Relaxed structures from a DFT study of the reaction Si-OH + HBr → Si-Br + H2O of one molecule with one Si-OH bond in amorphous SiO2 with one OH group to six Si (modelled as Si36O75H6)

They can include metastable forms, forms that only their symmetry keeps from distorting, and reference structures, such as a clean host or a free molecule. Many lattices were held, and may come from another functional. Learned potentials proposed many of the starting structures, and made any amorphous part.

A cell of the film with the gas or its products, at a minimum along the reaction's path (1 Br, 7 H, 75 O and 36 Si atoms), relaxed in r2SCAN+rVV10:
119
Lattice="11.7475 0.0264 -0.0917 0.0264 11.8436 -0.0586 -0.0916 -0.0584 12.0127" pbc="T T T"
Si 2.749 6.474 0.121
Si 5.562 10.455 0.131
O 9.083 10.753 0.319
Si 9.965 7.413 0.377
O 0.453 10.008 0.414
O 9.572 5.863 0.488
O 1.899 7.815 0.467
O 1.992 5.147 0.602
Si 9.45 0.438 0.693
Si 10.001 4.337 0.821
O 4.221 6.697 0.767
O 11.062 0.48 0.922
O 4.904 9.297 1.035
O 5.978 11.757 0.99
Si 2.673 1.553 1.177
O 1.9 0.155 1.385
Si 0.5 11.261 1.428
O 11.423 4.357 1.563
O 1.764 2.772 1.679
O 8.868 3.625 1.741
Si 1.277 4.299 1.768
Si 4.739 7.866 1.764
O 10.45 8.011 1.79
O 4.05 1.511 2.015
O 8.8 0.997 2.067
O 6.57 2.264 2.13
Si 5.566 1.001 2.188
O 6.171 7.461 2.409
Si 8.139 2.407 2.547
O 3.593 8.02 2.902
O 7.472 9.761 2.864
O 0.317 10.741 2.938
O 1.717 5.012 3.143
H 6.989 10.557 3.138
Si 10.157 7.733 3.349
Si 7.159 8.278 3.413
O 5.723 0.189 3.598
O 8.571 7.513 3.573
O 10.933 6.384 3.765
Br 11.279 1.804 4.104
O 8.207 2.614 4.155
O 10.752 8.958 4.201
Si 3.258 8.802 4.266
Si 0.297 9.9 4.307
O 4.113 10.159 4.298
O 1.677 9.028 4.428
O 2.365 2.987 4.63
Si 1.94 4.544 4.665
O 6.984 4.757 4.764
Si 4.821 11.526 4.771
O 6.433 8.319 4.858
O 5.032 2.71 5.006
H 5.402 3.607 4.961
O 9.673 4.551 5.114
O 3.568 0.668 5.175
Si 8.24 3.83 5.228
Si 10.893 5.581 5.163
H 6.687 5.49 5.333
Si 3.551 2.261 5.442
O 3.178 5.29 5.375
H 11.402 2.217 5.481
O 0.554 4.787 5.49
H 3.243 6.256 5.481
O 3.866 7.876 5.487
O 0.124 10.838 5.603
Si 5.416 7.906 6.025
O 5.805 11.281 6.03
O 10.665 6.671 6.334
O 5.859 6.436 6.548
O 8.086 3.47 6.821
O 3.147 2.485 7.008
O 5.525 8.952 7.227
Si 0.016 10.707 7.208
O 11.54 2.835 7.35
H 0.343 3.596 7.326
Si 6.163 10.436 7.364
O 5.071 4.132 7.545
O 7.752 10.262 7.529
O 1.153 9.653 7.63
O 10.332 10.179 7.599
O 0.274 0.293 7.94
Si 5.697 5.568 7.922
Si 10.123 6.719 7.855
O 8.998 7.909 7.974
Si 3.67 3.548 8.084
O 9.581 5.227 8.209
O 2.315 7.4 8.229
Si 9.009 9.524 8.232
Si 8.315 4.222 8.252
O 2.636 4.79 8.316
Si 0.071 1.729 8.627
O 7.107 5.259 8.595
O 5.502 11.136 8.662
O 11.376 7.035 8.809
Si 1.982 8.889 8.757
O 4.68 6.365 8.88
Si 3.059 6.203 8.992
O 3.417 9.591 8.962
O 3.09 0.319 9.332
O 8.416 3.124 9.438
O 10.557 1.662 9.53
O 1.325 2.179 9.539
O 3.872 2.821 9.513
Si 4.121 10.928 9.486
H 11.214 7.161 9.763
O 8.944 9.818 9.826
Si 2.793 1.735 10.041
O 1.209 8.952 10.173
Si 9.469 2.408 10.446
O 2.723 6.268 10.546
O 4.364 10.845 11.071
Si 8.319 9.649 11.305
O 6.727 9.852 11.296
O 8.851 1.287 11.446
O 10.111 3.536 11.41
O 11.135 7.662 11.391
O 2.913 1.683 11.629
Si 0.711 8.6 11.653
O 8.592 8.142 11.826

A cell of the film with the gas or its products, at a minimum along the reaction's path (1 Br, 7 H, 75 O and 36 Si atoms), relaxed in r2SCAN+rVV10:
119
Lattice="11.7475 0.0264 -0.0917 0.0264 11.8436 -0.0586 -0.0916 -0.0584 12.0127" pbc="T T T"
Si 2.889 6.298 -0.007
O 2.201 7.753 0.026
Si 5.499 10.26 0.112
O 9.053 10.688 0.123
Si 9.964 7.403 0.308
O 1.821 5.145 0.399
Si 9.494 0.343 0.533
O 9.561 5.862 0.551
O 0.648 9.789 0.638
O 11.114 0.303 0.698
Si 9.959 4.316 0.793
O 4.221 6.433 0.901
O 5.869 11.598 0.945
Si 2.727 1.553 1.042
O 4.859 9.09 1.015
O 1.946 0.153 1.192
Si 0.581 11.22 1.375
O 1.785 2.758 1.526
O 11.388 4.249 1.543
Si 1.247 4.267 1.635
O 8.831 3.557 1.673
O 10.101 8.195 1.707
Si 4.688 7.694 1.807
O 4.072 1.503 1.928
O 8.937 0.904 1.953
Si 5.545 0.885 2.131
O 6.638 2.07 2.082
Si 8.207 2.271 2.455
O 6.123 7.349 2.487
O 7.356 9.731 2.697
O 3.495 7.889 2.891
O 1.782 5.012 2.951
H 6.903 10.529 3.017
O 0.401 10.97 2.966
Si 10.034 7.902 3.28
Si 7.078 8.306 3.398
O 5.647 0.09 3.558
O 10.878 6.562 3.595
O 8.497 7.607 3.706
O 8.387 2.476 4.061
O 10.677 9.154 4.065
Si 3.152 8.728 4.219
O 3.976 10.099 4.179
Si 0.283 10.006 4.258
O 1.572 8.993 4.35
O 2.15 2.966 4.511
Si 1.895 4.567 4.499
O 6.984 4.567 4.542
O 4.851 2.663 4.7
Si 4.653 11.467 4.676
H 5.299 3.521 4.758
O 6.292 8.503 4.795
O 3.382 0.63 4.931
O 9.677 4.603 4.868
H 6.711 5.378 5.004
Si 10.839 5.709 4.969
Si 8.309 3.766 5.051
Si 3.396 2.219 5.223
O 0.527 4.98 5.244
O 3.186 5.214 5.217
H 3.267 6.175 5.362
O 3.786 7.841 5.467
O 0.176 10.892 5.609
Si 5.364 7.887 5.946
O 5.5 11.255 6.034
O 10.553 6.751 6.167
O 5.927 6.395 6.287
O 8.159 3.447 6.649
O 3.137 2.402 6.821
Br 11.428 2.658 6.789
O 5.485 8.861 7.205
Si -0.005 10.561 7.186
O 5.062 4.08 7.271
O 7.649 10.322 7.276
Si 6.043 10.384 7.286
O 10.228 10.179 7.432
O 1.01 9.349 7.506
Si 5.716 5.505 7.647
Si 9.997 6.801 7.693
O 8.831 7.953 7.741
Si 3.701 3.462 7.872
O 9.532 5.282 8.032
Si 8.869 9.56 8.027
Si 8.35 4.192 8.09
O 0.387 -0.032 8.185
O 2.683 4.704 8.189
O 7.066 5.143 8.417
O 4.684 6.384 8.517
O 2.144 7.235 8.559
Si 0.136 1.479 8.666
O 5.469 10.974 8.676
O 11.114 7.228 8.758
Si 1.822 8.8 8.776
O 3.269 9.518 8.848
Si 3.154 6.066 8.952
H 0.921 4.472 9.197
H 11.548 6.461 9.21
O 3.132 0.23 9.323
O 3.966 2.726 9.29
O 8.537 3.086 9.265
O 1.412 2.114 9.433
Si 4.065 10.768 9.46
O 10.667 1.6 9.609
O 8.73 9.887 9.605
O 0.345 4.946 9.819
Si 2.899 1.69 9.928
O 1.015 9.12 10.144
Si 9.502 2.4 10.38
O 3.23 5.817 10.527
H 0.71 4.784 10.703
O 4.283 10.592 11.04
Si 8.275 9.576 11.12
O 6.68 9.668 11.297
O 8.857 1.269 11.357
O 10.049 3.557 11.361
O 3.043 1.747 11.517
O 8.713 8.06 11.467
O 11.304 7.5 11.584
Si 0.787 8.523 11.624

A cell of the film after the reaction, with the volatile product taken out (1 Br, 5 H, 74 O and 36 Si atoms), relaxed in r2SCAN+rVV10:
116
Lattice="11.7475 0.0264 -0.0917 0.0264 11.8436 -0.0586 -0.0916 -0.0584 12.0127" pbc="T T T"
Si 2.768 6.345 0.016
Si 5.496 10.338 0.059
O 9.068 10.708 0.173
Si 9.939 7.406 0.289
O 1.938 7.7 0.334
O 1.931 5.036 0.425
O 0.513 9.886 0.442
O 9.582 5.853 0.478
Si 9.475 0.378 0.573
O 11.095 0.392 0.739
Si 9.986 4.308 0.746
O 4.202 6.539 0.751
O 5.867 11.664 0.908
O 4.872 9.161 0.96
Si 2.705 1.513 1.069
O 1.948 0.096 1.197
Si 0.542 11.229 1.332
O 11.4 4.268 1.513
O 1.721 2.676 1.566
O 8.844 3.563 1.626
Si 1.263 4.214 1.635
Si 4.694 7.746 1.717
O 10.327 8.116 1.68
O 8.89 0.923 1.984
O 4.046 1.495 1.966
Si 5.543 0.921 2.123
O 6.611 2.131 2.07
Si 8.184 2.316 2.445
O 6.127 7.372 2.386
O 7.366 9.73 2.723
O 3.523 7.928 2.827
O 0.366 10.891 2.905
O 1.787 4.94 2.968
H 6.89 10.52 3.03
Si 10.109 7.846 3.251
Si 7.102 8.264 3.341
O 5.685 0.105 3.533
O 8.541 7.564 3.541
O 10.931 6.516 3.631
O 8.359 2.537 4.046
O 10.708 9.095 4.073
Si 3.2 8.73 4.181
Si 0.295 9.982 4.238
O 4.071 10.076 4.191
O 1.625 9.027 4.335
O 2.197 2.905 4.544
Si 1.934 4.505 4.512
O 7.012 4.653 4.577
Si 4.737 11.455 4.679
O 4.898 2.648 4.771
H 5.283 3.536 4.809
O 6.376 8.347 4.782
O 9.71 4.589 4.9
O 3.46 0.594 5.004
Si 10.897 5.664 5.002
Si 8.311 3.803 5.066
H 6.697 5.397 5.119
O 3.234 5.165 5.202
Si 3.442 2.186 5.287
O 0.574 4.921 5.269
H 3.299 6.128 5.341
O 3.819 7.798 5.398
O 0.155 10.894 5.572
Si 5.375 7.845 5.929
O 5.655 11.236 5.989
O 10.631 6.697 6.215
O 5.876 6.368 6.387
O 8.161 3.465 6.66
Br 11.417 2.655 6.812
O 3.164 2.389 6.878
O 5.463 8.865 7.155
Si -0.007 10.577 7.157
Si 6.086 10.358 7.279
O 5.09 4.053 7.358
O 7.682 10.209 7.361
O 10.242 10.156 7.435
O 1.009 9.376 7.474
Si 10.102 6.721 7.74
Si 5.724 5.48 7.754
Si 3.689 3.48 7.922
O 8.938 7.875 7.855
Si 8.369 4.175 8.112
O 9.597 5.223 8.108
Si 8.933 9.492 8.088
O 0.386 -0.027 8.164
O 2.675 4.727 8.169
O 2.319 7.303 8.191
O 7.12 5.159 8.454
O 5.493 11.014 8.629
Si 0.116 1.471 8.682
O 4.725 6.29 8.719
O 11.332 7.088 8.706
Si 1.914 8.787 8.653
O 3.299 9.602 8.758
Si 3.113 6.108 8.887
O 3.151 0.301 9.281
O 8.512 3.047 9.27
O 3.909 2.796 9.372
Si 4.08 10.838 9.404
O 1.356 2.096 9.502
O 10.617 1.531 9.599
H 11.167 7.155 9.665
O 8.853 9.816 9.676
Si 2.861 1.719 9.964
O 1.2 8.915 10.103
Si 9.487 2.371 10.377
O 2.849 6.132 10.454
O 4.277 10.649 10.987
Si 8.277 9.607 11.171
O 6.685 9.787 11.231
O 10.085 3.55 11.31
O 11.146 7.606 11.338
O 8.825 1.286 11.39
O 3.031 1.71 11.551
O 8.585 8.087 11.638
Si 0.735 8.524 11.588

A cell of the film with the gas or its products, at a minimum along the reaction's path (1 Br, 7 H, 75 O and 36 Si atoms), relaxed in r2SCAN+rVV10:
119
Lattice="12.1212 -0.1404 -0.359 -0.1419 11.7578 -0.3131 -0.3611 -0.3112 11.8695" pbc="T T T"
O 9.584 10.49 -0.256
O 10.317 1.656 -0.241
O 7.735 1.111 -0.071
O 0.355 0.285 0.1
Si 1.919 0.693 0.192
Si 7.427 4.329 0.255
Si 2.11 3.809 0.545
O 7.712 5.883 0.539
Si 8.988 1.848 0.632
O 8.715 3.449 0.646
O 1.94 2.219 0.725
O 8.723 8.289 0.703
O 3.617 4.169 0.946
O 2.461 11.365 0.877
O 6.166 3.769 1.071
Si 9.549 9.618 1.096
O 3.557 7.444 1.222
O 1.108 4.684 1.475
Si 8.097 7.075 1.546
O 11.046 9.197 1.474
Si 4.869 4.12 1.942
O 9.195 1.307 2.127
O 0.166 7.077 2.256
O 6.798 7.634 2.292
O 8.896 10.474 2.291
H 10.087 6.367 2.408
Si 2.014 10.914 2.381
O 1.402 9.415 2.528
O 4.947 5.59 2.579
Si 0.996 5.747 2.694
O 9.18 6.576 2.679
Si 3.861 6.784 2.671
Si 0.015 8.621 2.752
O 5.799 10.026 2.968
O 1.024 0.241 3.087
O 4.639 3.013 3.057
O 2.455 6.205 3.24
Si 9.301 0.179 3.288
O 3.306 10.897 3.318
Si 6.058 8.495 3.426
H 8.546 5.166 3.573
O 4.577 7.848 3.66
Si 4.819 10.986 3.831
O 10.798 0.187 3.913
O 5.53 0.742 3.936
O 0.117 5.07 3.858
O 11.616 8.493 3.925
Br 7.692 4.152 4.159
H 7.353 0.677 4.289
Si 0.197 0.869 4.313
Si 4.682 2.076 4.343
O 0.227 2.478 4.274
O 8.271 0.425 4.492
O 3.136 1.745 4.663
O 6.978 8.526 4.733
Si 0.098 3.921 4.984
O 10.793 3.843 5.394
Si 11.095 8.608 5.446
O 4.783 10.605 5.405
H 2.873 1.282 5.47
O 9.491 8.877 5.544
O 5.452 2.731 5.601
O 0.93 0.322 5.655
H 5.605 10.521 5.91
O 1.328 4.224 5.998
Si 7.959 8.573 5.993
O 11.463 7.241 6.232
H 5.599 5.714 6.446
O -0.206 9.925 6.539
O 4.811 5.167 6.553
O 7.817 7.129 6.698
Si 0.386 11.399 6.749
Si 4.902 3.585 6.861
Si 10.348 4.07 6.933
O 7.364 9.71 7.014
O 8.914 4.776 7.126
O 3.394 3.051 7.158
O 11.503 0.386 7.405
Si 1.941 3.723 7.405
O 11.504 5.015 7.601
O 10.372 2.681 7.739
Si 11.358 6.617 7.726
O 1.725 11.432 7.661
Si 8.485 6.187 7.827
O 0.937 2.608 8.005
Si 11.67 1.811 8.137
O 5.848 3.257 8.139
O 9.87 6.899 8.31
O 2.195 4.894 8.496
Si 7.207 9.822 8.63
O 7.403 6.024 8.987
O 3.556 10.19 9.036
O 0.332 7.341 9.099
Si 2.115 10.896 9.131
O 7.048 11.382 9.085
O 5.89 9.039 9.18
O 8.534 9.149 9.274
H 7.308 5.233 9.544
O 0.97 9.841 9.537
O 10.186 11.153 9.479
O 11.708 1.628 9.735
Si 5.509 3.116 9.71
O 4.098 3.818 10.023
Si 2.756 4.731 10.004
O 5.493 1.557 10.133
Si 4.67 9.64 10.074
Si 9.755 9.741 10.143
Si 0.382 8.513 10.213
O 10.987 8.705 10.319
O 6.715 3.867 10.533
O 2.271 0.286 10.6
Si 6.374 0.302 10.646
O 3.098 6.175 10.621
Si 10.991 0.56 10.705
O 1.603 3.984 10.878
O 5.254 10.904 10.922
O 4.005 8.572 11.07
O 1.384 8.035 11.396
Si 2.914 7.479 11.548

A cell of the film with the gas or its products, at a minimum along the reaction's path (1 Br, 7 H, 75 O and 36 Si atoms), relaxed in r2SCAN+rVV10:
119
Lattice="12.1212 -0.1404 -0.359 -0.1419 11.7578 -0.3131 -0.3611 -0.3112 11.8695" pbc="T T T"
O 7.839 0.972 -0.179
O 9.353 10.062 -0.226
O 0.389 0.173 0.025
O 10.415 1.503 0.107
Si 1.922 0.659 0.186
Si 7.451 4.271 0.366
Si 2.104 3.757 0.605
Si 8.948 1.705 0.724
O 1.842 2.176 0.739
O 8.695 3.308 0.729
O 7.767 5.792 0.749
O 2.505 11.384 0.897
O 3.629 4.01 1.018
O 3.479 7.653 1.147
O 6.185 3.689 1.177
O 9.275 7.852 1.211
Si 9.738 9.389 1.187
O 11.341 9.36 1.336
O 1.155 4.673 1.541
Si 8.084 6.964 1.818
Si 4.894 4.24 1.958
O 6.814 7.959 1.978
O 8.925 1.122 2.221
O 5.06 5.818 2.218
O 0.361 7.134 2.215
O 9.072 10.265 2.37
Si 2.099 10.963 2.424
Si 3.934 6.948 2.523
O 1.589 9.437 2.621
Si 1.128 5.801 2.71
Si 0.172 8.668 2.694
O 5.814 10.267 2.792
O 1.049 0.231 3.114
O 2.633 6.229 3.169
O 8.624 6.408 3.24
Si 6.103 8.732 3.203
Si 9.292 -0.007 3.326
O 4.693 3.521 3.361
O 3.362 11.066 3.39
H 9.05 3.515 3.451
O 4.664 8.012 3.494
O 5.459 1.035 3.695
Si 4.926 11.253 3.719
H 8.111 5.789 3.779
O 11.623 8.544 3.812
O 10.797 0.276 3.857
O 0.332 5.188 3.964
O 0.238 2.565 4.081
Br 7.86 3.439 4.235
Si 0.193 0.961 4.254
Si 4.663 2.28 4.361
O 7.04 8.704 4.504
O 8.249 0.016 4.563
O 3.099 1.969 4.616
H 7.894 0.881 4.816
Si 0.197 3.93 4.949
O 10.857 3.812 5.31
Si 11.115 8.709 5.329
O 5.062 10.942 5.302
H 2.818 1.411 5.355
O 9.524 9.025 5.418
O 0.856 0.582 5.689
O 5.436 2.687 5.73
H 5.925 10.787 5.712
Si 7.984 8.683 5.79
O 1.363 4.045 6.063
O 11.438 7.355 6.157
O 7.865 7.203 6.438
O -0.164 10.04 6.379
O 4.825 5.094 6.715
Si 0.351 11.518 6.721
Si 10.379 4.103 6.827
O 8.937 4.823 6.902
O 7.362 9.767 6.856
Si 4.883 3.504 7.011
H 5.406 5.681 7.218
O 3.388 2.916 7.31
O 11.441 0.382 7.488
Si 1.933 3.611 7.506
O 11.508 5.083 7.478
Si 8.458 6.231 7.578
Si 11.32 6.681 7.623
O 10.355 2.748 7.697
O 1.847 -0.209 7.926
Si 11.573 1.821 8.216
O 0.889 2.581 8.184
O 9.809 6.902 8.195
O 5.871 3.206 8.26
O 2.193 4.834 8.542
Si 7.155 9.853 8.465
O 7.259 6.006 8.631
O 3.51 10.244 8.935
O 6.974 11.407 8.942
O 0.286 7.393 9.008
O 5.827 9.057 8.972
O 8.454 9.152 9.141
Si 2.078 10.957 9.065
H 7.298 5.335 9.332
O 0.896 9.911 9.404
O 9.961 11.163 9.678
O 11.467 1.643 9.814
Si 5.528 3.123 9.833
Si 4.641 9.644 9.92
O 4.125 3.859 10.111
Si 2.739 4.706 10.057
Si 0.323 8.584 10.101
Si 9.606 9.656 10.149
O 10.919 8.716 10.201
O 5.494 1.568 10.26
O 2.272 0.292 10.589
Si 6.384 0.26 10.589
O 6.733 3.893 10.638
O 3.008 6.168 10.653
Si 10.931 0.507 10.827
O 5.269 10.844 10.826
O 1.614 3.933 10.936
O 3.976 8.55 10.877
O 1.34 8.141 11.279
Si 2.85 7.553 11.453

A cell of the film with the gas or its products, at a minimum along the reaction's path (1 Br, 7 H, 75 O and 36 Si atoms), relaxed in r2SCAN+rVV10:
119
Lattice="12.1212 -0.1404 -0.359 -0.1419 11.7578 -0.3131 -0.3611 -0.3112 11.8695" pbc="T T T"
Si 3.159 7.889 -0.26
O 9.244 9.88 -0.084
O 7.78 1.008 -0.041
O 0.298 0.105 0.127
Si 1.818 0.618 0.318
O 10.356 1.438 0.338
Si 7.504 4.328 0.32
O 7.783 5.883 0.651
O 8.695 3.355 0.802
Si 8.874 1.747 0.885
O 1.667 2.128 0.864
Si 2.105 3.673 0.861
O 6.167 3.794 1.041
O 2.406 11.364 1.045
O 3.388 7.693 1.315
O 3.599 3.677 1.445
Si 9.692 9.371 1.378
O 11.303 9.349 1.472
O 9.283 7.821 1.586
O 1.153 4.644 1.745
Si 8.013 6.891 1.891
Si 4.987 4.193 2.045
O 6.777 7.906 2.117
O 4.945 5.789 2.196
O 8.77 1.211 2.397
O 0.342 7.122 2.366
O 9.032 10.347 2.477
Si 3.876 6.916 2.644
Si 2.022 10.978 2.586
Si 0.126 8.656 2.844
O 1.536 9.447 2.817
Si 1.095 5.787 2.897
O 5.722 10.193 2.946
O 0.968 0.233 3.285
O 2.6 6.213 3.346
Si 6.065 8.668 3.357
Si 9.201 0.07 3.469
O 5.296 3.52 3.46
O 3.299 11.146 3.53
Br 8.425 5.657 3.664
O 4.654 7.909 3.654
O 5.548 0.946 3.896
O 11.534 8.519 3.94
Si 4.862 11.196 3.888
O 10.707 0.332 4
O 0.208 2.589 4.197
O 0.285 5.211 4.16
Si 0.105 0.993 4.402
O 3.225 2.252 4.396
Si 4.847 2.322 4.416
H 7.397 0.666 4.599
O 7.039 8.672 4.629
O 8.187 0.117 4.724
Si 0.105 3.925 5.106
H 2.785 1.839 5.153
O 10.748 3.772 5.426
Si 11.078 8.7 5.473
O 4.969 10.83 5.456
O 9.479 8.963 5.606
O 0.763 0.661 5.851
O 5.413 2.589 5.898
H 5.822 10.7 5.899
Si 7.926 8.657 5.961
O 1.243 3.986 6.259
O 11.486 7.371 6.298
O -0.219 10.077 6.457
O 7.739 7.207 6.647
O 4.561 5.016 6.691
Si 10.289 4.087 6.948
H 5.223 5.669 6.95
Si 0.29 11.541 6.858
O 8.858 4.828 6.993
O 7.288 9.774 6.983
Si 4.757 3.458 7.086
O 3.275 2.837 7.405
O 11.443 5.06 7.569
O 11.378 0.35 7.676
Si 1.844 3.558 7.694
Si 8.406 6.217 7.738
Si 11.29 6.658 7.738
O 10.276 2.732 7.822
O 1.79 -0.212 8.053
O 5.756 3.271 8.334
O 9.778 6.929 8.257
Si 11.467 1.8 8.386
O 0.803 2.555 8.422
Si 7.096 9.844 8.599
O 2.161 4.756 8.747
O 7.281 5.981 8.853
O 5.76 9.069 9.115
O 3.437 10.228 9.078
O 6.948 11.397 9.085
O 0.236 7.325 9.175
Si 2.002 10.934 9.188
O 8.386 9.11 9.253
H 7.391 5.265 9.504
O 0.819 9.874 9.488
Si 5.524 3.15 9.914
O 9.823 11.119 9.886
O 11.273 1.642 9.987
Si 4.583 9.662 10.068
Si 0.265 8.558 10.222
O 5.475 1.589 10.325
O 4.16 3.907 10.318
O 9.712 4.643 10.332
Si 2.75 4.703 10.253
O 10.858 8.679 10.323
Si 9.518 9.583 10.297
H 10.198 3.815 10.462
O 6.82 3.867 10.603
O 2.18 0.255 10.728
Si 6.344 0.283 10.707
H 10.225 5.315 10.803
O 2.967 6.193 10.808
O 5.208 10.883 10.948
Si 10.817 0.463 11.004
O 3.93 8.582 11.054
O 1.705 3.922 11.213
O 1.287 8.16 11.413

A cell of the film after the reaction, with the volatile product taken out (1 Br, 5 H, 74 O and 36 Si atoms), relaxed in r2SCAN+rVV10:
116
Lattice="12.1212 -0.1404 -0.359 -0.1419 11.7578 -0.3131 -0.3611 -0.3112 11.8695" pbc="T T T"
Si 3.159 7.882 -0.266
O 9.235 9.839 -0.092
O 7.82 0.981 -0.018
O 0.305 0.082 0.136
Si 1.821 0.607 0.326
O 10.389 1.455 0.34
Si 7.496 4.347 0.318
O 7.794 5.9 0.643
O 8.702 3.373 0.753
Si 8.907 1.766 0.879
O 1.664 2.116 0.872
Si 2.104 3.661 0.86
O 6.164 3.805 1.029
O 2.415 11.354 1.051
O 3.385 7.7 1.311
O 3.6 3.657 1.443
Si 9.687 9.379 1.384
O 11.296 9.353 1.49
O 9.273 7.838 1.642
O 1.162 4.64 1.741
Si 7.999 6.901 1.899
Si 4.98 4.192 2.038
O 6.756 7.911 2.106
O 4.931 5.788 2.183
O 8.808 1.27 2.406
O 0.334 7.121 2.37
O 9.028 10.393 2.449
Si 3.866 6.918 2.638
Si 2.015 10.971 2.587
O 1.534 9.44 2.823
Si 1.09 5.784 2.889
Si 0.122 8.652 2.854
O 5.694 10.199 2.942
O 0.951 0.222 3.266
O 2.593 6.215 3.343
Si 6.048 8.676 3.349
O 5.308 3.52 3.449
Si 9.207 0.104 3.465
O 3.279 11.16 3.546
Br 8.373 5.639 3.659
O 4.646 7.906 3.652
O 5.54 0.948 3.91
Si 4.843 11.2 3.896
O 10.708 0.34 4.024
O 11.544 8.509 3.959
O 0.236 2.579 4.199
O 0.28 5.204 4.152
Si 0.113 0.984 4.401
O 3.228 2.274 4.392
Si 4.849 2.335 4.415
H 7.369 0.667 4.557
O 7.032 8.694 4.613
O 8.177 0.148 4.706
H 2.782 1.843 5.135
Si 0.122 3.918 5.1
O 10.763 3.741 5.42
Si 11.058 8.725 5.479
O 4.955 10.829 5.462
O 9.471 9.072 5.564
O 0.794 0.632 5.835
O 5.42 2.621 5.89
Si 7.935 8.704 5.933
H 5.807 10.702 5.907
O 1.261 4.004 6.25
O 11.346 7.38 6.33
O -0.19 10.058 6.478
O 7.829 7.236 6.592
O 4.65 5.036 6.8
Si 10.291 4.067 6.931
Si 0.305 11.537 6.854
O 8.852 4.802 6.96
O 7.271 9.782 6.979
Si 4.781 3.453 7.111
H 5.282 5.643 7.21
O 3.288 2.847 7.401
O 11.376 0.36 7.636
O 11.431 5.054 7.559
Si 1.854 3.563 7.686
Si 8.381 6.195 7.687
O 10.274 2.736 7.84
Si 11.238 6.643 7.767
O 1.794 -0.2 8.065
O 5.777 3.184 8.35
Si 11.475 1.795 8.379
O 0.804 2.558 8.393
O 9.731 6.818 8.358
Si 7.101 9.85 8.597
O 2.164 4.755 8.749
O 7.16 5.954 8.702
O 5.772 9.067 9.123
O 3.462 10.251 9.08
O 6.951 11.399 9.097
O 0.215 7.33 9.157
O 8.402 9.115 9.229
Si 2.017 10.938 9.194
H 7.194 5.265 9.389
O 0.846 9.863 9.485
Si 5.536 3.131 9.931
O 9.813 11.125 9.908
O 11.33 1.598 9.972
Si 4.593 9.663 10.073
Si 0.268 8.554 10.213
O 4.174 3.902 10.304
Si 2.758 4.694 10.253
O 10.866 8.694 10.31
Si 9.52 9.582 10.295
O 5.505 1.59 10.399
O 6.826 3.91 10.588
O 2.189 0.251 10.739
Si 6.37 0.269 10.74
O 2.982 6.181 10.813
Si 10.837 0.461 11.007
O 3.927 8.577 11.042
O 5.229 10.868 10.97
O 1.723 3.901 11.21
O 1.287 8.141 11.4

A cell of the film after the reaction, with the volatile product taken out (1 Br, 5 H, 74 O and 36 Si atoms), relaxed in r2SCAN+rVV10:
116
Lattice="12.1212 -0.1404 -0.359 -0.1419 11.7578 -0.3131 -0.3611 -0.3112 11.8695" pbc="T T T"
Si 3.16 7.889 -0.266
O 9.229 9.831 -0.093
O 7.801 0.992 -0.03
O 0.303 0.079 0.139
Si 1.819 0.609 0.323
O 10.376 1.437 0.339
Si 7.495 4.337 0.323
O 7.794 5.89 0.647
O 8.702 3.365 0.761
Si 8.895 1.757 0.876
O 1.658 2.119 0.867
Si 2.102 3.662 0.859
O 6.162 3.795 1.033
O 2.418 11.36 1.048
O 3.387 7.7 1.312
O 3.598 3.655 1.442
Si 9.686 9.37 1.382
O 11.296 9.348 1.478
O 9.277 7.827 1.641
O 1.161 4.639 1.744
Si 8.002 6.892 1.901
Si 4.977 4.187 2.039
O 6.76 7.904 2.106
O 4.931 5.784 2.182
O 8.79 1.251 2.399
O 0.337 7.12 2.368
O 9.03 10.38 2.452
Si 3.868 6.915 2.637
Si 2.019 10.974 2.584
Si 0.123 8.653 2.845
O 1.534 9.444 2.815
Si 1.09 5.784 2.891
O 5.701 10.193 2.942
O 0.958 0.228 3.268
O 2.595 6.213 3.343
Si 6.053 8.669 3.349
Si 9.204 0.093 3.461
O 5.3 3.517 3.453
O 3.285 11.153 3.542
Br 8.374 5.633 3.665
O 4.65 7.901 3.652
O 5.544 0.943 3.905
O 11.542 8.516 3.948
Si 4.849 11.195 3.892
O 10.707 0.339 4.01
O 0.225 2.584 4.198
O 0.281 5.206 4.155
Si 0.11 0.988 4.396
O 3.226 2.26 4.396
Si 4.848 2.326 4.416
H 7.375 0.66 4.564
O 7.037 8.683 4.613
O 8.18 0.137 4.708
H 2.783 1.821 5.136
Si 0.117 3.92 5.104
O 10.76 3.751 5.428
Si 11.068 8.717 5.473
O 4.962 10.825 5.459
O 9.476 9.033 5.577
O 0.787 0.64 5.834
O 5.417 2.608 5.893
Si 7.933 8.688 5.938
H 5.815 10.7 5.902
O 1.257 3.998 6.254
O 11.399 7.375 6.312
O -0.199 10.066 6.469
O 7.801 7.226 6.607
O 4.603 5.031 6.746
Si 10.294 4.074 6.942
Si 0.297 11.542 6.851
O 8.856 4.811 6.984
O 7.276 9.779 6.974
Si 4.77 3.46 7.097
H 5.248 5.665 7.086
O 3.286 2.843 7.407
O 11.37 0.364 7.636
O 11.438 5.057 7.567
Si 1.851 3.561 7.69
Si 8.393 6.209 7.706
O 10.276 2.741 7.848
Si 11.265 6.651 7.754
O 1.787 -0.199 8.061
O 5.775 3.242 8.338
O 9.756 6.857 8.325
Si 11.473 1.796 8.385
O 0.804 2.558 8.404
Si 7.098 9.847 8.592
O 2.166 4.756 8.748
O 7.212 5.984 8.767
O 5.763 9.072 9.113
O 3.444 10.24 9.076
O 6.953 11.398 9.087
O 0.233 7.335 9.155
O 8.393 9.107 9.231
Si 2.005 10.939 9.191
H 7.235 5.269 9.427
O 0.827 9.875 9.487
Si 5.536 3.147 9.918
O 9.814 11.111 9.905
O 11.322 1.591 9.977
Si 4.585 9.666 10.066
Si 0.266 8.557 10.215
O 4.174 3.912 10.309
Si 2.757 4.699 10.253
O 10.861 8.681 10.311
Si 9.514 9.569 10.294
O 5.503 1.597 10.355
O 6.83 3.904 10.593
O 2.185 0.254 10.735
Si 6.361 0.278 10.719
O 2.976 6.188 10.811
Si 10.832 0.449 11.007
O 3.931 8.581 11.046
O 5.217 10.881 10.951
O 1.722 3.907 11.21
O 1.29 8.155 11.402
